Calculated properties

Cu in place of one Mo atom 0.7 Å below the stepped Mo(321) surface | BEEF-vdW on rescaled rev-vdW-DF2 geometries (remark: the same calculation in rev-vdW-DF2 missed its lab check on pure metals) | E_sub (Cu replacing Mo, solid Cu and Mo as references): 0.19 eV | solute segregation energy (zero at the corresponding site 4.0 Å deep, negative where this site is more stable): -0.89 eV
gaseous La(iPrCp), name: (isopropylcyclopentadienyl)lanthanum | ωB97X-D3(BJ) (remark: a ground state's spin is unsure) | min. La-C distance (centre to ligand): 2.719 angstrom | largest La–C separation between centre and ligand: 2.750 angstrom
Ni(tmeda)Cl adsorbed on Ni(111), tmeda: tetramethylethylenediamine | rev-vdW-DF2 (remark: some starts fell apart, so it may be short-lived) | Bader charge on the adsorbate (net): 0.12 e | adsorption-induced work function change at a coverage of one adsorbate per 1.32 nm²: -1.54 eV | maximum harmonic vibrational wavenumber of the adsorbate: 3051 1/cm
bare Rh(111), reaction H2 → H* + H* (dissociative adsorption), 0.99 nm² cell | RPBE//r²SCAN+rVV10 (remark: r2SCAN+rVV10 missed its lab check on barriers; its electronic state is in doubt; r2SCAN+rVV10's magnetism here may be an artefact) | activation barrier relative to the adsorbed state: 0.02 eV | ETS − E(separated reactants): -0.19 eV | reverse activation barrier Ea(rev): 0.51 eV